Calculated properties

We ran DFT-HSE06 on CaGe2O5 (space group P-1, triclinic) (+1% biaxial strain in the (010) plane) and found that its computed band gap is 4.46 eV.